Crystal  Space group  Method  Density [g/cc]  Average distance from each atom to its closest neighbor [Å]  Cell parameter a [Å]  Unit-cell parameter c [Å]  Average nearest-neighbor distance at the 6-coordinate As site [Å]
Ba2AgAs  R3m  r²SCAN  4.748  3.328  4.755  24.51  3.247